First-principles data

Formula & Case & Theory & Remark & Excess energy over a mechanical mixture of 0.75 perovskite KTaO3 and 0.25 perovskite KNbO3 [meV per formula unit] \\
\hline
perovskite KTaO3 with 2 Ta replaced by Nb in a supercell of 8 formula units & one quasi-random cell, stress-free & r2SCAN+rVV10 & not checked against measurements & 5.9 \\